First-principles data

Q: What does r²SCAN give for an O atom (neighbours Ga at 1.81 Å (which has 3 O), Zn at 2.01 Å (4 O), In at 2.11 Å (5 O); 4.11 Å from the defect) at an O vacancy holding one H (charge 0; as H on metal; the missing O was bonded to 1 Ga and 2 Zn; nearest metals Zn at 1.9 Å, Ga at 1.9 Å, Zn at 2.2 Å, Ga at 2.8 Å and Zn at 2.9 Å) in InGaZnO4 with an amorphous structure (remark: not checked against measurements; a learned potential made the glass; the structure isn't a minimum in HSE06; this form is never the stable one in HSE06)?
A: The ¹⁷O isotropic hyperfine coupling constant is -39.1 MHz, the smallest-magnitude principal value of the ¹⁷O hyperfine tensor is -24.9 MHz, the intermediate-magnitude principal value of the ¹⁷O hyperfine tensor is -25.3 MHz and the ¹⁷O hyperfine principal value (largest in magnitude) is -67.2 MHz.